Computed values

Q: What does HSE06 give for vanadium substituting for Ga in β-Ga₂O₃ (No. 12) (defect with net charge +2 on a six-coordinate (octahedral) Ga site)?
A: The on-site force constant of V (softest direction) is 24.4 eV/Å², the on-site force constant of V (intermediate direction) is 30.8 eV/Å² and the on-site force constant of V (stiffest direction) is 38.0 eV/Å².